Calculated properties

DFT-r2SCAN gives the (100) facet of ordered Hf₂.₅Zr₀.₅C₂ in C2/m a surface formation energy of 1.69 J/m².

DFT-r2SCAN predicts that the (001) facet of Sc₂₀O₁₉ in I4/m has a surface formation energy of 1.13 J/m².

r2SCAN+rVV10 predicts that the (001) facet of Cs₂TaNiS₄ in C2/c has a surface formation energy of 0.19 J/m².

DFT-r2SCAN predicts that the (001) facet of Ta₂Nb₅W₅ in C2/m has a surface formation energy of 2.68 J/m².

DFT-r2SCAN predicts that the (001) surface of TaNi6Ga in P4/mmm (no spin) has a surface formation energy of 2.30 J/m².

DFT-r2SCAN gives the (1-11) surface of Ba8Sr7Bi8CdIn8O48 in P1 (remark: may be polar) a surface formation energy of 1.07 J/m².

DFT-r2SCAN predicts that the (010) facet of Rb₂MnTe₂ in Ibam has a surface formation energy of 0.14 J/m².

DFT-r2SCAN predicts that the (010) facet of NbMnB₃ in Cmcm (non-spin-polarized) has a surface formation energy of 2.73 J/m².

DFT-r2SCAN gives the (311) surface of Ag3TaS4 in P-43m (remark: may be polar) a surface formation energy of 0.50 J/m².

DFT-r2SCAN predicts that the (114) facet of Ga₁₆Ge₈OS₇ in I4̄ has a surface formation energy of 0.68 J/m².

DFT-r2SCAN gives the (111) facet of Ti₂C in Fd3̄m a surface formation energy of 2.47 J/m².

DFT-r2SCAN gives the (130) facet of CsGaS₂-mC16 in C2/c a surface formation energy of 0.19 J/m².

DFT-r2SCAN predicts that the (100) facet of Sr₂NiNbO₆ in I4/m has a surface formation energy of 1.29 J/m².

DFT-r2SCAN predicts that the (112̄1) facet of SmMgPt in P6̄2m has a surface formation energy of 1.09 J/m².

r2SCAN+rVV10 predicts that the (310) facet of ordered Hf₀.₅Zr₀.₅Tc in Fm3̄m has a surface formation energy of 2.97 J/m².

DFT-r2SCAN predicts that the (210) facet of MgCdZn₂O₄ in Pmn2₁ has a surface formation energy of 1.11 J/m².

r2SCAN+rVV10 gives the (105) facet of Ag₂HgGeTe₄ in I4̄2m (remark: perhaps lowered by a distortion) a surface formation energy of 0.40 J/m².

DFT-r2SCAN gives the (021) facet of V₂₀Si₄C₇As in Cmm2 a surface formation energy of 2.62 J/m².

r2SCAN+rVV10 gives the (100) facet of ordered In₀.₈₇₅Ga₀.₁₂₅P in F4̄3m a surface formation energy of 1.11 J/m².

DFT-r2SCAN gives the (011̄1) facet of Sr₁₇Cu₁₈HgP₁₈ in P3̄m1 a surface formation energy of 0.91 J/m².

DFT-r2SCAN predicts that the (101) surface of Mg2ZrO4 in Imma has a surface formation energy of 1.34 J/m².

DFT-r2SCAN predicts that the (201) facet of YPtGe in Pnma has a surface formation energy of 1.39 J/m².

r2SCAN+rVV10 gives the (100) surface of K3BiTe3 in P213 a surface formation energy of 0.28 J/m².

DFT-r2SCAN predicts that the (111) facet of TaMn₂Pt₉ in P4/mmm has a surface formation energy of 2.19 J/m².

DFT-r2SCAN gives the (100) surface of Ti6Ga2N in P4/mmm a surface formation energy of 1.81 J/m².

DFT-r2SCAN predicts that the (210) facet of La₅Ru₃Ga₂ in I2₁3 (remark: perhaps lowered by a distortion) has a surface formation energy of 1.05 J/m².

DFT-r2SCAN gives the (081) surface of Ta3Nb2B6 in Cmmm a surface formation energy of 3.19 J/m².

DFT-r2SCAN gives the (201) facet of Zr₃NiAs₂ in Pnma (non-spin-polarized) a surface formation energy of 1.64 J/m².

DFT-r2SCAN gives the (001) facet of tetragonal Mn₂B a surface formation energy of 2.80 J/m².

r2SCAN+rVV10 predicts that the (111) facet of Hf₃Cd₃O in Fd3̄m has a surface formation energy of 1.39 J/m².

DFT-r2SCAN gives the (111) facet of CaHo₂ZrN₄ in Fmm2 a surface formation energy of 1.48 J/m².

r2SCAN+rVV10 gives the (012) facet of Ag₃InI₆ in P2₁ (remark: perhaps lowered by a distortion) a surface formation energy of 0.21 J/m².